With DFT-PBEsol, we obtain for W2AlN3 (Immm) (at 8 GPa) a volume per atom of 9.2 Å³/atom.